Simulation summary

[ωB97M-V//ωB97X-D3(BJ)] precursor complex for the gas-phase BBr3 + GeH2 → BBr2GeH2Br insertion, singlet (remark: not checked against measurements): enthalpy change from the free reactants at 298 K = -92.7 kJ mol⁻¹
[r2SCAN-D4//ωB97X-D3(BJ)] the product complex of the gas-phase protolysis PtF6 + CH3CH(CH3)OH → Pt(CH3CH(CH3)O)F5 + HF, triplet (remark: not checked against measurements; strong spin-orbit coupling is left out): enthalpy change from the free reactants at 298 K = -153.8 kJ mol⁻¹